Calculated properties

SnGe4 (Cm, No. 8), neutral germanium vacancy (site 3 of 8), simulation box of 30 atoms by r2SCAN meta-GGA (remark: doubtful: a label or description may not fit the structure that was computed) → density of states within about 0.4 eV of the Fermi level 0.208 states/eV per atom
MnCoGa2 (I4/mmm, No. 139), tin incorporated on the gallium sublattice, substitution level 1/16 by r2SCAN meta-GGA (remark: doubtful: it relaxed to a cell whose proportions differ from the given one's by over 8%) → density of states within about 0.4 eV of the Fermi level 0.362 states/eV per atom, net spin moment of the cell 0.000 μB, largest spin moment on one atom 3.577 μB
PaO2 (Fm-3m, No. 225) by PBEsol+SOC → density of states within about 0.4 eV of the Fermi level 0.822 states/eV per atom
Sr2Cu4Ga3Sn (P-4m2, No. 115), neutral copper vacancy (site 3 of 3), simulation box of 30 atoms by r2SCAN meta-GGA → density of states within about 0.4 eV of the Fermi level 0.439 states/eV per atom
Ir5Co9 (P3m1) by AM05 (remark: doubtful) → density of states within about 0.4 eV of the Fermi level 1.186 states/eV per atom, spin polarisation near the Fermi level -8.64 %, largest spin moment on one atom 1.667 μB
Ti3PtSi4 (Pm, No. 6), neutral silicon vacancy (site 3 of 4), simulation box of 32 atoms by vdW-DF → density of states within about 0.4 eV of the Fermi level 0.618 states/eV per atom
KTi3O6 (P2_1/m, No. 11) by HSE12s → density of states within about 0.4 eV of the Fermi level 0.080 states/eV per atom, spin polarisation near the Fermi level 96.77 %, largest spin moment on one atom 0.437 μB
Y2Ni4Ge3Si (P-4m2) by DFT (PBEsol) → density of states within about 0.4 eV of the Fermi level 0.529 states/eV per atom